First-principles data

1. gas-phase dissociative electron attachment e⁻ + RhMeF → RhMe + F⁻: r²SCAN-D4//ωB97X-D3(BJ) (remark: not checked against measurements; a ground state's spin is unsure) thermodynamic threshold (T = 0 K) 0.70 eV
2. amorphous Ga₂O₃, O atom (bonded to 3 Ga; 3.98 Å from the defect) at an O vacancy holding two H (charge 0; as two H on metals; the missing O was bonded to 3 Ga; nearest metals Ga at 1.7 Å, Ga at 1.9 Å, Ga at 2.1 Å, Ga at 2.9 Å and Ga at 3.2 Å): r²SCAN (remark: such values missed their lab check; a learned potential made the glass) ¹⁷O QCC (C_Q) 4.43 MHz, EFG tensor asymmetry 0.56
3. a-Al₂O₃-coated a-InGaZnO₄, O atom (bonded to 1 H at 0.97 Å, 1 Al at 1.94 Å and 1 Ga at 1.95 Å; bonded to the added H; 0.8 Å into the amorphous InGaZnO4 from the interface) at a Ga vacancy with added 2 H (charge +1; 2.0 Å into the amorphous InGaZnO4 from the interface) in a stack: HSE06 ΔSCF (remark: atoms' shifts narrowly missed their lab check; one small model of the interface; includes a wider rearrangement of the stack; a lower structure may be missing) ΔEB(O 1s) relative to the same atom in the defect-free system 1.70 eV
4. Ir (Fm-3m), free-standing 0.92 nm diameter [111] nanowire, 31 atoms per repeat: r²SCAN (remark: a lower magnetic state may have been missed; magnetic here, unlike the bulk, perhaps spuriously; functionals differ widely on its moments) DOS at EF 0.796 states/(eV atom)
5. w-Al₀.₇₅Sc₀.₂₅N with 12.5% Ge and 4.17% compensating vacancies on the cation sublattice, stress-free, Al₂₈Sc₁₂Ge₆N₄₈ SQS supercell, one configuration, monodomain: r²SCAN (remark: the same calculation in r2SCAN+rVV10 missed its lab check) piezoelectric coefficient d33 12.4 pm/V, piezoelectric coefficient d31 -4.0 pm/V, piezoelectric coefficient d15 -2.7 pm/V, piezoelectric strain coefficient d33,f of a laterally clamped film, along c 8.91 pm/V
6. C₂H₂ on fluorinated α-Al₂O₃(0001), bridging F density 15.3 × 10¹⁴ cm⁻², not dissociated, surface concentration 0.73E14 cm-2: HSE06-D3//r²SCAN+rVV10 (remark: not checked against measurements) binding energy to the surface (negative if bound) -0.18 eV
7. anatase polymorph of TiO₂, film with 0% equibiaxial strain in the (101) plane, I41/amd symmetry, axes labeled as in undistorted anatase: PBEsol (remark: the same calculation in r2SCAN+rVV10 missed its lab check; r2SCAN+rVV10 missed a lab check of how strain shifts anatase's soft mode) soft phonon frequency for polarization along a 225 cm-1, soft-mode wavenumber along b 226 cm-1, soft-mode frequency (E ∥ c) 326 cm-1, relative weight of the soft mode in the phonon part of the permittivity (E ∥ a) 0.82, fractional soft-mode contribution to ε_ion along b 0.82, soft-mode dielectric strength normalised to the sum over all polar phonons (E ∥ c) 1
8. La2Al2I (P63/mmc), r2SCAN structure: LAK (remark: without dispersion, so weakly bound layers or chains may lie too far apart) mean Fermi velocity vF 5.36 ×10⁵ m/s
9. the gas-phase dissociation PbF2⁻ → PbF + F⁻: ωB97M-V//ωB97X-D3(BJ) (remark: not checked against measurements) 0 K dissociation energy 2.35 eV
10. TiO₂ in the rutile structure with Al on 2 of the Ti sites and 1 O site left vacant in 16 formula units, lowest-energy configuration found, (101) film epitaxially strained to SnO₂, space group P1, ideal rutile axes, single domain at 0 K and constant strain: PBEsol (remark: the same calculation in r2SCAN+rVV10 missed its lab check; the rutile cell can't hold a distortion that may lower it; for one orientation of the dopants; the cell is polar, so this may be a frozen ferroelectric's response; undoped rutile TiO2 comes out much too soft) average total (electronic + ionic) dielectric constant 68.6, out-of-plane static dielectric constant 81.6, static κ along the a axis 69.5, static dielectric constant along b 56.6, static dielectric tensor component εcc 79.8
11. anatase-phase TiO₂ in which silicon replaces 2 of the titanium atoms in 8 formula units, single quasi-random structure, sp. gr. C2/m, a ≤ b (ideal anatase axes), single domain at 0 K, cell fixed at its stress-free shape and volume: LDA (remark: the same calculation in r2SCAN+rVV10 missed its lab check) smallest principal value of the zero-frequency dielectric tensor 21.6, middle eigenvalue of the static dielectric tensor 30.5, largest eigenvalue of the static dielectric tensor 32.1
12. Al₃Ti (I4/mmm), Cl atom occupying an Al lattice site, 4d Wyckoff site of Al, TiAl3 structure type, Pearson symbol tI8: PBEsol (remark: not checked against measurements) relative formation energy of Cl (most stable site = 0) under extreme Al-rich conditions, at which a native defect forms at no energy cost 0.89 eV, relative formation energy of Cl (most stable site = 0) under extreme Ti-rich conditions, at which a native defect forms at no energy cost 0.47 eV, formation energy relative to the most stable Cl site, at the midpoint of the chemical potential range 0.47 eV